Simulation summary

* PbCdSeTe (R3m), neutral Pb vacancy, 28-atom cell: r2SCAN mean outward relaxation of the nearest neighbours around the defect 0.080 angstrom, largest displacement of a host atom 0.161 angstrom
* Pt3Zn3Al2 (Pm), neutral Zn monovacancy (VZn) (next to 3 Al, 6 Pt and 4 Zn), calculated in a cell of 32 atoms: PBEsol D(E) averaged from about 0.4 eV below to about 0.4 eV above EF 0.311 states/eV per atom